First-principles data

At the r2SCAN meta-GGA level, Li4Sn2Se3STe2 [P1] shows a transverse speed of sound in a polycrystal of 1.748 km/s and an elastic Debye temperature of 192.9 K.
At the GGA-PBEsol level, ordered Al$_{0.8}$Ga$_{0.2}$N [Immm] shows a transverse speed of sound in a polycrystal of 6.550 km/s and an elastic Debye temperature of 1053 K.
According to GGA-PBEsol, FrCsTiCl6 [F-43m] has a transverse speed of sound in a polycrystal of 1.240 km/s and an elastic Debye temperature of 132.3 K.
According to GGA-PBEsol, Na5H3F2 [C2/m] has a transverse speed of sound in a polycrystal of 3.480 km/s and an elastic Debye temperature of 484.9 K.
At the PET-OMat-S (machine-learned potential) level, InGa$_{3}$S$_{2}$Te$_{4}$ [P1] shows a transverse speed of sound in a polycrystal of 1.757 km/s and an elastic Debye temperature of 182.9 K.
According to GGA-PBEsol, KAg$_{2}$Cl$_{3}$ [Immm] has a transverse speed of sound in a polycrystal of 1.310 km/s and an elastic Debye temperature of 151.3 K.
According to PET-OMat-S (machine-learned potential), CsRb$_{2}$KH$_{4}$ [Cmmm] has a transverse speed of sound in a polycrystal of 1.779 km/s and an elastic Debye temperature of 193.2 K.
At the GGA-PBEsol level, MgPb2S2Se [Immm] shows a transverse speed of sound in a polycrystal of 1.941 km/s and an elastic Debye temperature of 224.7 K.
At the GGA-PBEsol level, LuScV2O8 [I-4] shows a transverse speed of sound in a polycrystal of 3.096 km/s and an elastic Debye temperature of 469.8 K.
At the PET-MAD-S 1.6 (machine-learned potential) level, Fr$_{2}$CsI$_{3}$Cl$_{6}$ [C2/m] shows a transverse speed of sound in a polycrystal of 1.414 km/s and an elastic Debye temperature of 142.9 K.
According to GGA-PBEsol, SrMgCo2Si2 [P-3m1] has a transverse speed of sound in a polycrystal of 3.509 km/s and an elastic Debye temperature of 451.4 K.
According to GGA-PBEsol, Zr2TiVN4 [I4/mmm] (remark: not the ground state) has a transverse speed of sound in a polycrystal of 4.955 km/s and an elastic Debye temperature of 745.7 K.
At the SevenNet-0 (machine-learned potential) level, TiNbCo$_{10}$ [C2/m] shows a transverse speed of sound in a polycrystal of 2.674 km/s and an elastic Debye temperature of 396.1 K.
At the r2SCAN meta-GGA level, Ag$_{2}$PbGeS$_{2}$Se$_{2}$ [C2] shows a transverse speed of sound in a polycrystal of 1.461 km/s and an elastic Debye temperature of 167.9 K.
According to PBEsol+D3(BJ), MgZn$_{3}$S$_{2}$Te$_{2}$ [Amm2] has a transverse speed of sound in a polycrystal of 2.051 km/s and an elastic Debye temperature of 239.9 K.
According to PET-OMat-S (machine-learned potential), SrCaPd$_{2}$Au$_{8}$ [Imm2] has a transverse speed of sound in a polycrystal of 1.593 km/s and an elastic Debye temperature of 193.6 K.
At the MACE-MPA-0 (machine-learned potential) level, Ta$_{2}$NbRu$_{6}$Pt$_{3}$ [C2/m] shows a transverse speed of sound in a polycrystal of 3.178 km/s and an elastic Debye temperature of 425.7 K.
At the PET-OMat-S (machine-learned potential) level, Cu$_{2}$InGaSe$_{3}$S [Cm] shows a transverse speed of sound in a polycrystal of 2.184 km/s and an elastic Debye temperature of 256.0 K.
At the MACE-MPA-0 (machine-learned potential) level, BaSrNi$_{2}$Si$_{2}$ [Imma] (remark: doubtful: it relaxed to a cell whose proportions differ from the given one's by over 8%) shows a transverse speed of sound in a polycrystal of 1.660 km/s and an elastic Debye temperature of 186.5 K.
At the GGA-PBEsol level, CuBSSe [Cc] shows a transverse speed of sound in a polycrystal of 3.404 km/s and an elastic Debye temperature of 456.5 K.
According to HSE06 hybrid DFT, WNi$_{2}$ [Immm] has a transverse speed of sound in a polycrystal of 2.906 km/s and an elastic Debye temperature of 422.8 K.
At the GGA-PBEsol level, Ba$_{3}$SrZn$_{2}$P$_{2}$Sb$_{2}$ [Pm] shows a transverse speed of sound in a polycrystal of 1.849 km/s and an elastic Debye temperature of 193.6 K.
According to GGA-PBEsol, InAl2P2N [I-4m2] has a transverse speed of sound in a polycrystal of 3.387 km/s and an elastic Debye temperature of 432.9 K.
According to Stillinger-Weber (force field), Cd$_{2}$HgZnTe$_{4}$ [Pm] has a transverse speed of sound in a polycrystal of 1.719 km/s and an elastic Debye temperature of 179.6 K.
At the MACE-MPA-0 (machine-learned potential) level, Na$_{2}$CdSnSe$_{3}$S [P1] shows a transverse speed of sound in a polycrystal of 1.452 km/s and an elastic Debye temperature of 155.8 K.
At the r2SCAN meta-GGA level, TiGaN$_{2}$ [P4/mmm] shows a transverse speed of sound in a polycrystal of 4.776 km/s and an elastic Debye temperature of 740.5 K.
According to MACE-MPA-0 (machine-learned potential), MnNi$_{2}$Pt$_{9}$ [P-3m1] has a transverse speed of sound in a polycrystal of 2.091 km/s and an elastic Debye temperature of 284.9 K.
At the GGA-PBEsol level, HfZrAu$_{4}$Cu$_{2}$Zn$_{4}$ [C2/m] shows a transverse speed of sound in a polycrystal of 1.379 km/s and an elastic Debye temperature of 185.1 K.
According to GGA-PBEsol, In$_{4}$Te$_{3}$N [Pm-3m] has a transverse speed of sound in a polycrystal of 1.786 km/s and an elastic Debye temperature of 201.3 K.
At the MACE-MPA-0 (machine-learned potential) level, Gd3CuAg2O6 [C2/m] shows a transverse speed of sound in a polycrystal of 2.116 km/s and an elastic Debye temperature of 274.7 K.
At the GGA-PBEsol level, Sr$_{5}$MgS$_{6}$ [C2/m] shows a transverse speed of sound in a polycrystal of 3.074 km/s and an elastic Debye temperature of 346.8 K.
At the PET-MAD-S 1.6 (machine-learned potential) level, Ga$_{3}$AlPBi$_{2}$As [Pmm2] shows a transverse speed of sound in a polycrystal of 2.306 km/s and an elastic Debye temperature of 255.9 K.